Simulation summary

| Crystal | Symmetry | Case | Method | Remark | Defect formation enthalpy ΔHf [eV] |
|---|---|---|---|---|---|
| Hf4C3N | #166 | neutral N-site vacancy (V(N)), 32-atom supercell, referenced to the pure elements | PET-OMAD-S (machine-learned potential) | - | 4.0 |
| CaMg14Nb | P-6m2 | neutral Ca interstitial, 48-atom cell, from the pure elements | LDA | doubtful: it includes the strain energy of another functional's geometry | 0.8 |
| Si2CGe | #8 | neutral antisite Si on the C sublattice (Si(C)), biaxial ε∥ = +2%, (10-10) plane in the ordered lattice's basis, cell size 32 atoms, μi at pure-element values | PET-OMat-S (machine-learned potential) | - | -0.9 |
| Mo2S3Te | #156 | neutral S-site vacancy (V(S)) (site 1 of 3), 24-atom supercell, referenced to the pure elements | PET-OMat-S (machine-learned potential) | doubtful: it includes the strain energy of another functional's geometry | 3.2 |
| In2AlAsSb2 | #156 | neutral H at an interstitial site (H(i)), biaxial ε∥ = +2%, (0001) plane in the ordered lattice's basis, cell size 24 atoms, μi at pure-element values | LDA | doubtful: it includes the strain energy of another functional's geometry | 0.8 |
| ScSb3Se4Te2 | #8 | neutral Sb-site vacancy (V(Sb)) (site 2 of 3), 30-atom supercell, referenced to the pure elements | r2SCAN+D3(BJ) | - | 1.9 |
| Mg6LuSc | #187 | neutral Mg-site vacancy (V(Mg)) (site 2 of 2), 24-atom supercell, referenced to the pure elements | revPBE | doubtful: it includes the strain energy of another functional's geometry | 1.4 |
| Ga4SeS3 | P3m1 | neutral S vacancy (site 2 of 3), 32-atom cell, from the pure elements | PET-OMat-S+D3(BJ) (machine-learned potential) | - | 3.1 |
| Sn3Si3N8 | #174 | neutral N-site vacancy (V(N)) (next to 3 Sn), 28-atom supercell, referenced to the pure elements | r2SCAN | doubtful: the cell's symmetry or starting geometry may have kept it from a lower structure | 1.7 |
| WMoS2Se2 | #156 | neutral W-site vacancy (V(W)) (next to 6 Se), 36-atom supercell, referenced to the pure elements | PET-OMat-S (machine-learned potential) | doubtful: it includes the strain energy of another functional's geometry | 4.0 |
| CsO2 | I4/mmm | neutral Cs vacancy, under -2% of biaxial strain in the (001) plane, 24-atom cell, Cs-rich | PET-OMat-S (machine-learned potential) | - | 2.7 |
| TiNbCN | #123 | neutral Ti-site vacancy (V(Ti)), 32-atom supercell, referenced to the pure elements | PET-OMat-S (machine-learned potential) | - | 3.5 |
| Ge | P43212 | neutral Ge vacancy (site 1 of 2), 24-atom cell, from the pure elements | LDA | doubtful: it includes the strain energy of another functional's geometry | 2.2 |
| TiW2HfSi4 | #25 | neutral antisite Ti on the Hf sublattice (Ti(Hf)), 32-atom supercell, referenced to the pure elements | LDA | - | -0.2 |
| Al2PAs | #8 | neutral P-site vacancy (V(P)) (site 1 of 3), 36-atom supercell, referenced to the pure elements | r2SCAN | doubtful | 4.8 |
| spinel Ni2GeO4 | - | neutral O-site vacancy (V(O)), 28-atom supercell, referenced to the pure elements | PBEsol | doubtful | 3.3 |